Within harmonic transition-state theory on optB88-vdW//rev-vdW-DF2, the MoSi2(10-11) surface reaction SiI3CH3* → SiI2CH3* + I* (hexagonal crystal structure, Si-terminated slab) (remark: the same calculation in rev-vdW-DF2 missed its lab check on barriers; the surface itself rearranges) is found to have a log10 k_fwd (s⁻¹) at 200 °C of 9.0, a log10 k_fwd (s⁻¹) at 300 °C of 9.6, a log10 k_fwd (s⁻¹) at 400 °C of 10.0, a log10 of the backward rate constant in site⁻¹ s⁻¹ at 300 °C and unit coverages of -0.9 and a log10 of the reactive sticking coefficient at 300 °C of -1.0.
Within rev-vdW-DF2, the reaction HCl* + O* → OH* + Cl* on Si-terminated C54-TiSi2(111) (remark: this method missed its lab check; a lower minimum lies just before the saddle; the top lies below the separated reactants or products) is found to have an activation barrier with respect to the separately adsorbed reactants of -0.05 eV.
Sc-doped m-ZrO2 (P21/c), 6.25 cat% Sc, with 1.56% compensating O vacancies (-2% biaxial strain relative to the polar phase's (001) plane, lowest-energy orientation for this phase, one Zr30Sc2O63 SQS cell) was studied in r2SCAN+rVV10, where its Z*(Sc), mean equals 3.92 e, its Z*(Zr), mean equals 5.28 e and its Z*(O), mean equals -2.64 e.
an N dangling bond (backed by two Si and one Ga) near the interface of Si3N4 on the polar faces of GaN (1.1 Å into the amorphous Si3N4 from interface 1, the Ga face, (0001), of GaN against Si3N4, total charge 0, reaction: N• + H2 → N-H + H) was studied in RPBE (remark: one path at one site in one model; the released atom ends up bonded, not free; the products have a lower arrangement; not checked against measurements), where its ETS − EFS equals 1.04 eV and its reaction energy ΔEr (EFS − EIS) equals -0.83 eV.